Simulation summary

Compound & Symmetry & Method & Bulk modulus K [GPa] \\
\hline
Ba2Mg2SeS3 & C2/m & r²SCAN+rVV10 & 47 \\
PdAsS & P213 & r2SCAN & 110 \\
trigonal Al4C4Hf & P-3m1 & r2SCAN & 188 \\
rhombohedral H3KSe10Si4 & R3 & r²SCAN+rVV10 & 11 \\
CaCuAs & P63/mmc & r2SCAN & 71 \\
rhombohedral CaN2Nb & R-3m & r2SCAN & 206 \\